Computed values

Calculations on BaTiNiAs₂ in I4̄m2 with PET-OMat-S (machine-learned potential) yield an atomic volume of 22.1 Å³ per atom.
With DFT-r2SCAN, we obtain for SiN in Pnnm an atomic volume of 12.5 Å³ per atom.
Calculations on MgZnSeTe in R3m with DFT-PBEsol yield an atomic volume of 27.3 Å³ per atom.
Calculations on Li₃PSe₄ in I4̄2m with PBEsol+D3(BJ) (remark: doubtful: it relaxed to a cell whose proportions differ from the given one's by over 8%) yield an atomic volume of 21.4 Å³ per atom.
Calculations on HfNb₂WC₄ in Cm with PET-OMat-S (machine-learned potential) yield an atomic volume of 11.4 Å³ per atom.
Calculations on La₄RhIn in C2/c with DFT-PBEsol yield an atomic volume of 29.1 Å³ per atom.
With DFT-r2SCAN, we obtain for SrAu₂In in P6₃/mmc an atomic volume of 24.9 Å³ per atom.
With rev-vdW-DF2, we obtain for Pd2TeSeI4 in Pm an atomic volume of 29.5 Å³ per atom.